Computed values

crystal, symmetry, system, functional, result
delafossite silver aluminum oxide, "R3̄m, rhombohedral", +0.8% (0001) biaxial strain, PET-MAD-S 1.6+D3(BJ) (machine-learned potential), strain energy 1.651 meV per atom; mean in-plane normal stress in the tension-positive convention 2.970 GPa
monoclinic In₂B₂AsBi₃, "C2, monoclinic", -, PBEsol, Θ_D (elastic) 220.8 K
zinc blende gallium(III) nitride, -, -1.5% strain applied along the [111] axis, WC, strain energy 2.991 meV per atom; uniaxial normal stress (compression negative) -5.225 GPa
monoclinic BaSrLaTaO₆, "Cm, monoclinic", -, r2SCAN+D3(BJ), V/N 15.5 Å³/atom
LiLa2NbO6, P21/c, +1% biaxial strain in the (001) plane, r2SCAN, maximum distance from Nb to its first-shell neighbors 2.002 Å; (001) out-of-plane strain -0.901 %
monoclinic AuLaO₂, "P2₁/m, monoclinic", -, PBEsol, mean distance between the lanthanum site and the 6 closest atoms 2.421 Å
monoclinic GaNbO₄ (gallium niobate), "P2/c, monoclinic", -, r2SCAN+rVV10, calculated minimum direct band gap 3.730 eV
Hg4S2SeTe, R3m, -, PBEsol, V/N 28.4 Å³/atom
rhombohedral GaAl₂B₂As₅, "R3m, rhombohedral", -, MACE-MPA-0 (machine-learned potential), bulk modulus K 73 GPa
monoclinic SrAg₂SiSTe₃, "Cm, monoclinic", -, PBEsol, G_VRH 9.06 GPa; isotropic Young's modulus in the Voigt–Reuss–Hill (VRH) scheme 24.79 GPa; isotropic Poisson ratio (VRH) 0.367; longitudinal sound velocity v_l (polycrystalline) 2.817 km s⁻¹; polycrystalline shear wave velocity 1.290 km s⁻¹
NaBiHf2O6, Imm2, -1% uniaxial strain along [001], evGW0@PBEsol, calculated electronic band gap 4.26 eV
Mg3SSeTe, Imm2, -, r2SCAN, formation energy from the elements -1.36 eV/atom
tetragonal Rb₂Mg₂H₄ClF, "I4/mmm, tetragonal", -, r2SCAN+D4, static dielectric constant κ 12.2
trigonal ScHfSnN, "P3̄m1, trigonal", -, r2SCAN, electrical resistivity at 300 K 20.0 uOhm cm
AgIr2Sn2, P-3m1, -, SOGGA11, V/N 19.4 Å³/atom
LaCo2Ga2B, P4/mmm, -, PBEsol, min. optical phonon freq. at Γ (imag. as negative) 113.7 cm⁻¹